Simulation summary

* ZrTi2Co3 (space group P4/mmm, no. 123): DFT (r2SCAN) shear modulus 75.0 GPa, E 193 GPa, Poisson ratio 0.28, mass per unit volume 7.02 g/cm3, bulk modulus of elasticity 148 GPa, universal anisotropy 0.03
* K3LiMn2Cl9 (space group P-3m1, no. 164): r2SCAN+U minimum manganese–chlorine bond distance d_min 2.40 Å, minimum lithium–chlorine bond distance d_min 2.52 Å, minimum potassium–chlorine bond distance d_min 3.43 Å